Task: estimate the PBEsol result for the (001) surface plane of LaRhSn2 in Cmcm (film thickness 9.2 Å).
Answer: work function 4.11 eV

Q: What does SevenNet-l3i5 (machine-learned potential) give for Cs2TeI4 in I4/mmm?
A: The lowest optical phonon at the zone centre (negative if imaginary) is 23.91 cm⁻¹.

Q: What does HSE03 give for Ti8Al in I4/mmm?
A: The density of states within about 0.2 eV of the Fermi level is 0.816 states/eV per atom.

Q: What does optB88-vdW give for the (010) surface plane of Mg2Pd3Zn4 in C2/m (film thickness 7.8 Å)?
A: The calculated band gap is 0.00 eV.

Q: What does rVV10 give for a sheet of WTe2 in P-6m2 (1 layer)?
A: The ionization potential is 4.82 eV.

Q: What does r2SCAN give for Mg2NiIn8 in P4/mmm?
A: The density of states within about 0.4 eV of the Fermi level is 0.392 states/eV per atom.

Task: estimate the PET-MAD-S 1.6 (machine-learned potential) result for Nb3VB4 in Cm.
Answer: formation energy -0.83 eV per atom

Task: estimate the HSE06 result for the (100) surface of CaZn3Ge2 in C2/m (7.2 Å film).
Answer: density of states within about 0.2 eV of the Fermi level 0.200 states/eV per atom

Q: What does r2SCAN+D3(BJ) give for In6AsP5 in P31m (remark: doubtful: it includes the strain energy of another functional's geometry)?
A: The energy of mixing from InP and InAs in the P63mc structure is 1.709 meV/atom.

Q: What does PET-OMat-S (machine-learned potential) give for HfZrTiIn in Pmmm?
A: The energy of mixing from HfTi2In and HfZr2In in the P4/mmm structure is 12.24 meV/atom.

Task: estimate the PBEsol result for the (0001) surface plane of FeCu2Al4 in R-3m (film thickness 13.2 Å).
Answer: work function 4.29 eV

Q: What does LDA give for Cu at the Au position in ZrPd9Au2 in P4/mmm (1 in every 4 substituted)?
A: The density of states within about 0.4 eV of the Fermi level is 0.866 states/eV per atom.

Task: estimate the WC result for SrCaMg8Ge6 in I4/mmm.
Answer: formation energy -0.42 eV per atom

Q: What does r2SCAN give for Br at the Te position (5-fold site) in Sc3Te4 in Cmmm (1 in every 16 substituted)?
A: The substitution energy is 0.14 eV.

Task: estimate the HSE06 result for Mo substituting for Sc (site 3 of 3) in Sc5S6 in C2/m (1 in 15).
Answer: density of states within about 0.4 eV of the Fermi level 0.276 states/eV per atom

Q: What does TASK give for the (110) surface plane of SbPS4 in C222_1 (film thickness 10.9 Å) (remark: doubtful: the cells may differ in a second way, such as a distortion that only some of them made, so their differences needn't come from the stated change)?
A: The calculated smallest direct gap is 2.956 eV.

Task: estimate the GW (G₀W₀@HSE06) result for Si substituting for Ge in Mg3ZnGe2O8 in R-3m (1 in 4).
Answer: calculated widest gap near the Fermi level 5.920 eV and calculated gap between filled and empty levels 5.920 eV

Task: estimate the r2SCAN result for a neutral Ta antisite on the Hf site (site 2 of 2) in Hf3Ta2NbC6 in P-3m1 (36-atom supercell).
Answer: density of states within about 0.4 eV of the Fermi level 0.266 states/eV per atom

Q: What does PET-MAD-S 1.6 (machine-learned potential) give for V7Ge in I4/mmm?
A: The elastic constant C44 is 51.00 GPa, the Poisson's ratio (Hill average) is 0.369, the longitudinal speed of sound in a polycrystal is 5.958 km/s, the transverse speed of sound in a polycrystal is 2.715 km/s and the elastic Debye temperature is 383.1 K.

Q: What does r2SCAN give for YInAl2N4 in I-4?
A: The lattice constant a is 4.845 Å and the lattice constant c is 9.018 Å.

Task: estimate the r2SCAN result for the (11-20) surface plane of In3Al2Sb5 in R3m (film thickness 4.5 Å).
Answer: surface energy 0.41 J/m²

Task: estimate the HSE06 result for HfSnS3Se in Imm2.
Answer: calculated band gap 0.92 eV

Task: estimate the r2SCAN result for RuAlGa in Fdd2.
Answer: formation energy -0.63 eV per atom

Task: estimate the PBEsol result for Ba2Mg6Si2Ge in Amm2.
Answer: density of states within about 0.4 eV of the Fermi level 0.397 states/eV per atom and energy of mixing from Ba2Mg6Ge3 and Ba2Mg6Si3 in the P-62m structure -0.021 meV/atom

Task: estimate the HSEsol result for Au at the Cu position (site 3 of 3) in Ca2Cu4AlGe3 in C222 (1 in every 12 substituted).
Answer: density of states within about 0.4 eV of the Fermi level 0.318 states/eV per atom

Q: What does r2SCAN give for a neutral P antisite on the Se site in La3PSe2 in Immm (30-atom supercell)?
A: The density of states within about 0.4 eV of the Fermi level is 0.431 states/eV per atom.

Q: What does PET-OMat-S (machine-learned potential) give for the (11-20) surface of Pt3Cu4 in R3m (5.3 Å film)?
A: The surface energy is 1.85 J/m².

Q: What does r2SCAN give for Zr6AlO in R-3?
A: The lattice constant a is 8.476 Å, the lattice constant c is 7.647 Å, the density is 6.181 g/cm³, the mean distance to the nearest neighbour is 2.374 Å and the mean distance from Al to its 12 nearest neighbours is 3.141 Å.

Task: estimate the r2SCAN+rVV10 result for a neutral Si vacancy defect (next to 2 Ge and 2 Si) in GeSi2 in P2/m (48-atom supercell) (remark: doubtful: the moment doesn't fit the electron count, so bands are partly filled on this k-mesh).
Answer: net spin moment of the cell 0.667 μB and largest spin moment on one atom 0.223 μB

Q: What does r2SCAN give for a neutral Hf vacancy defect (site 2 of 2) in Hf4SnAsN2 in P-6m2 (32-atom supercell)?
A: The mean outward shift of the defect site's first shell of neighbours is 0.090 Å and the largest shift of a host atom is 0.094 Å.

Task: estimate the PET-OMat-S (machine-learned potential) result for CoPt2Rh12 in I4/m.
Answer: elastic constant C44 160.8 GPa, highest zone-centre vibration of the computed cell 221.3 cm⁻¹, energy of mixing from PtRh4 and CoRh4 in the I4/m structure -0.183 meV/atom, Poisson's ratio (Hill average) 0.264, longitudinal speed of sound in a polycrystal 5.559 km/s and transverse speed of sound in a polycrystal 3.151 km/s

Q: What does PBEsol give for the (010) surface plane of Ca3Ir2Ge4 in C2/m (film thickness 4.3 Å)?
A: The surface energy is 1.12 J/m².